With r2SCAN, we obtain for a (110)-oriented Au3InSb2 surface (I4/mmm) (11.2 Å film) an average nearest-neighbor distance of 2.761 angstrom, a z_max − z_min of the slab's atomic positions of 8.944 angstrom and a shortest interatomic contact of 2.706 angstrom.